Simulation summary

crystal  space group  method  lowest ω_opt(Γ) (< 0 if imaginary) [cm^-1]
monoclinic Cl3 Hg3 N1  Pm, no. 6  PET-OMat-S (machine-learned potential)  15.11